Computed values

compound	space group	case	functional	remark	(+1/-1) thermodynamic transition level above the valence band edge [eV]	(+1/-1) thermodynamic transition level below the conduction band edge [eV]	(-1/-3) thermodynamic transition level above the valence band edge [eV]	(-1/-3) thermodynamic transition level below the conduction band edge [eV]
orthorhombic YBO$_{2}$Se	No. 36	yttrium vacancy defect	DD-RSH-CAM	further charges may be stable	1.71	2.60	2.05	2.27